First-principles data

With PBEsol on r2SCAN+rVV10 geometries, we obtain for perovskite CaTiO3 with 6 Ba for Ca and 6 Hf for Ti in 8 formula units (one quasi-random cell, stress-free, space group P1, pseudocubic axes a ≤ b ≤ c) (remark: not checked against measurements) an avg. Hf Born effective charge (BEC, aa component) of 6.00 e, an average Z*<sub>bb</sub>(Hf) of 6.02 e, a mean cc component of the Born effective charge tensor of Hf of 5.79 e, an avg. Ti Born effective charge (BEC, aa component) of 5.88 e, an average Z*<sub>bb</sub>(Ti) of 5.83 e and a mean cc component of the Born effective charge tensor of Ti of 5.20 e. Calculations on Mn on La's site in hexagonal La2O3 (P-3m1) (charge -1, spin 5/2, about C3v symmetry, nucleus: O with 5 La at 2.43 to 2.81 Å, 3.4 Å from the atom with the most spin, mean of 3 alike) with DD-PBE0 on HSE06 geometries yield an isotropic hyperfine parameter a for ¹⁷O of -0.85 MHz, an A<sub>dip</sub>(¹⁷O) (A∥ = A<sub>iso</sub> + 2A_dip) of -0.49 MHz, a ¹⁷O quadrupolar coupling constant C<sub>Q</sub> of 1.18 MHz and a net unpaired spin inside the atomic Voronoi polyhedron of 0.011 electrons. With r²SCAN, we obtain for an O atom (bonded to 2 In, 1 Ga and 1 Zn; 3.85 Å from the defect) at interstitial H (charge -1; as H on metal; nearest metals Zn at 1.6 Å, Zn at 1.8 Å, Ga at 2.5 Å, Zn at 3.1 Å and In at 3.2 Å) in amorphous mixed oxide of indium, gallium and zinc in the atomic proportions 1:3:6 (remark: such values missed their lab check; a learned potential made the glass; usually not the lowest form at this charge) a ¹⁷O NMR quadrupolar coupling parameter C_Q of 2.49 MHz and an electric-field-gradient (EFG) asymmetry η of 0.22. With r2SCAN+rVV10 on r2SCAN geometries, we obtain for an added Sb atom in a-AlN (charge -1, Fermi level at mid-gap, mean over cells' lowest sites) (remark: not checked against measurements; a learned potential made the glass) a dissolution energy relative to bulk Sb of 3.76 eV and a solution energy relative to a free Sb atom of 0.97 eV. With DD-PBE0 on HSE06 geometries, we obtain for a defect pair of an interstitial hydrogen atom and nitrogen on the boron site in h-BN (P6<sub>3</sub>/mmc) (at the measured lattice, charge -2, spin 1/2, about C1 symmetry, nucleus: N with 1 N at 1.35 Å and 2 B at 1.44 to 1.51 Å, 1.35 Å from the atom with the most spin) an isotropic ¹⁴N hfcc of 44.2 MHz, a ¹⁴N anisotropic hyperfine constant b (A∥ = a + 2b) of 20.7 MHz, an e²Qq/h (¹⁴N) of 3.58 MHz and a net unpaired spin inside the atomic Voronoi polyhedron of 0.345 electrons. Calculations on gaseous Nb(O)HEt2 (name: diethylhydridooxoniobium) with binary-encounter-Bethe (BEB) theory on G0W0 levels//ωB97X-D3(BJ) (remark: not checked against measurements) yield a total electron-impact ionization cross section at 10 eV of 0.225 Å², a total electron-impact ionization cross section at 12 eV of 1.10 Å², a total electron-impact ionization cross section at 15 eV of 3.30 Å², a total electron-impact ionization cross section at 20 eV of 7.71 Å², a total electron-impact ionization cross section at 30 eV of 13.8 Å² and a total electron-impact ionization cross section at 50 eV of 18.6 Å². With HSE, we obtain for Cl on O's site next to a vacancy of O in monoclinic ZrO2 (P21/c) (charge +2, spin 1/2, on the O site with 3 Zr at a mean 2.09 Å and the O site with 3 Zr at a mean 2.09 Å, about C1 symmetry, nucleus: Zr with 6 O at 2.03 to 2.29 Å and 1 Cl at 2.55 Å, 6.07 Å from the atom with the most spin) (remark: not checked against measurements) a C<sub>Q</sub>(⁹¹Zr) of -38.3 MHz and an EFG asymmetry (V<sub>xx</sub> − V<sub>yy</sub>)/V<sub>zz</sub> of 0.45. With r²SCAN, we obtain for rock salt Zn0.67Mg0.33O with S on 4.17% of the anion sites (stress-free, one quasi-random Zn32Mg16O46S2 cell) (remark: not checked against measurements) an a-axis lattice constant of 4.288 angstrom. Calculations on a chlorine-for-selenium substitution in 2H-WSe<sub>2</sub> (P6<sub>3</sub>/mmc) (net spin 0 μB at charge +1 and 1 μB at charge 0) with HSE (remark: such values missed their lab check) yield a relaxation energy in charge state +1, from the equilibrium geometry of charge state 0 of 0.42 eV, a Huang–Rhys factor in charge state +1, starting from the geometry of charge state 0 of 16, an effective vibrational energy ħΩ of the charge +1 state along the +1/0 configuration coordinate of 27 meV, an effective vibrational energy ħΩ of the charge 0 state along the +1/0 configuration coordinate of 15 meV and an emission bandwidth at 0 K for hole capture by a center of charge 0 of 0.22 eV. With HSE, we obtain for F on O's site next to La on Zr's site in ZrSiO4 (I41/amd) (charge +1, spin 1/2, about C1 symmetry, nucleus: O with 1 Si at 1.65 Å and 1 Zr at 2.11 Å, with the most spin) (remark: the defect's images may have set the spin's place) a smallest-magnitude principal value of the ¹⁷O hyperfine tensor of 30.9 MHz, an intermediate-magnitude principal value of the ¹⁷O hyperfine tensor of 31.9 MHz, a largest-magnitude principal value of the ¹⁷O hyperfine tensor of -238 MHz and a core-polarization contribution to the ¹⁷O isotropic hyperfine coupling constant of 76.0 MHz. Calculations on Ar migration by the interstitial mechanism in IrSi (Pnma) (on the way Ar takes a site of Si and pushes that atom out, at the highest saddle for diffusion along [010], Ar next to 3 Ir and 4 Si, host Si displaced off the lattice sites) with r²SCAN yield a minimum Ar-Ir distance of 2.38 angstrom, a minimum Ar-Si distance of 2.52 angstrom and a distance from Ar to the nearest ideal Si lattice site (vacant) of 1.09 angstrom. Calculations on a tin-for-arsenic substitution in cubic ordered In<sub>0.25</sub>Al<sub>0.75</sub>As (P-43m) (an ordered alloy) with DD-RSH-CAM (remark: this method missed its lab check) yield a (0/+1) CTL above the VBM of 0.36 eV, a (0/+1) CTL below the CBM of 1.90 eV, a (−1/0) CTL above the VBM of 0.80 eV and a (−1/0) CTL below the CBM of 1.46 eV.